{"formula": "elementary step cyclo[CCHCHCHCHCH]* + O* -> cyclo[CCCHCHCHCH]* + OH* on the Ru(0001) surface", "xc": "rev-vdW-DF2", "remark": "this method missed its lab check", "reaction barrier referenced to the separately adsorbed reactants [eV]": 1.77}
{"formula": "HCOOH* + F* → HCOO* + HF* on Mo(110) (10.7 F/nm² precoverage)", "case": "lateral cell area: 1.12 nm²", "xc": "r2SCAN+rVV10//rev-vdW-DF2", "remark": "the same calculation in rev-vdW-DF2 missed its lab check on clean surfaces' barriers; the layer rearranges into a higher form than its reference, and a lower one may exist; the layer has a lower arrangement that the search missed", "reaction barrier referenced to the separately adsorbed reactants [eV]": 0.54}